Computed values

formula  symmetry  functional  number of electrons in occupied 5p states per In atom  occupied In 5p band centre relative to E_F [eV]
Zr2NbIn  P4/mmm  r2SCAN  2.3  -2.17